{"formula": "orthorhombic CuGeO3", "sg": "Pmma, orthorhombic", "xc": "PBEsol+DMFT", "maximum dynamically screened moment of a d shell in the paramagnetic state [μB]": 0.864, "largest unscreened (instantaneous) d-shell local moment [μB]": 0.941}
{"formula": "TaVN", "sg": "P3m1", "xc": "PBEsol+DMFT", "maximum dynamically screened moment of a d shell in the paramagnetic state [μB]": 0.185, "largest unscreened (instantaneous) d-shell local moment [μB]": 1.815, "quasiparticle mass enhancement": 1.234}
{"formula": "Ti2GaN", "sg": "P6_3/mmc, hexagonal", "xc": "PBEsol+DMFT", "maximum dynamically screened moment of a d shell in the paramagnetic state [μB]": 0.102, "largest unscreened (instantaneous) d-shell local moment [μB]": 1.548}
{"formula": "D019 Ti3In", "case": "(10-10) face, 5.1 Å thick film", "xc": "PBEsol+DMFT", "maximum dynamically screened moment of a d shell in the paramagnetic state [μB]": 0.407, "largest unscreened (instantaneous) d-shell local moment [μB]": 1.750, "quasiparticle mass enhancement": 1.285}
{"formula": "NiSe2", "sg": "P-3m1, trigonal", "case": "2D sheet, 2-layer", "xc": "PBEsol+DMFT", "maximum dynamically screened moment of a d shell in the paramagnetic state [μB]": 0.080, "largest unscreened (instantaneous) d-shell local moment [μB]": 1.094, "quasiparticle mass enhancement": 1.136}
{"formula": "ZnBi2MnO6", "sg": "R3", "xc": "PBEsol+DMFT", "maximum dynamically screened moment of a d shell in the paramagnetic state [μB]": 2.939, "largest unscreened (instantaneous) d-shell local moment [μB]": 3.135}
{"formula": "Mg2CrMn3S8", "sg": "R-3m", "case": "neutral Mn vacancy, 28-atom cell", "xc": "PBEsol+DMFT", "maximum dynamically screened moment of a d shell in the paramagnetic state [μB]": 3.001, "largest unscreened (instantaneous) d-shell local moment [μB]": 3.264}
{"formula": "MnRh4AuGa2", "sg": "P4/mmm", "xc": "PBEsol+DMFT", "maximum dynamically screened moment of a d shell in the paramagnetic state [μB]": 3.352, "largest unscreened (instantaneous) d-shell local moment [μB]": 3.570}
{"formula": "Cr2As", "sg": "P4/nmm, tetragonal", "case": "substitutional vanadium on the Cr site (9-fold site), on 1 of 16 sublattice sites", "xc": "PBEsol+DMFT", "maximum dynamically screened moment of a d shell in the paramagnetic state [μB]": 4.012, "largest unscreened (instantaneous) d-shell local moment [μB]": 4.156}
{"formula": "TiW7", "sg": "P4/mmm, tetragonal", "case": "Hf_Ti, on 1 of 4 sublattice sites", "xc": "PBEsol+DMFT", "maximum dynamically screened moment of a d shell in the paramagnetic state [μB]": 0.056, "largest unscreened (instantaneous) d-shell local moment [μB]": 1.581}
{"formula": "Ni3In2Se2 shandite", "xc": "PBEsol+DMFT", "maximum dynamically screened moment of a d shell in the paramagnetic state [μB]": 0.070, "largest unscreened (instantaneous) d-shell local moment [μB]": 0.980}
{"formula": "Mn8Co", "sg": "I4/mmm, tetragonal", "xc": "PBEsol+DMFT", "remark": "not the ground state", "maximum dynamically screened moment of a d shell in the paramagnetic state [μB]": 0.644, "largest unscreened (instantaneous) d-shell local moment [μB]": 2.124, "quasiparticle mass enhancement": 1.773}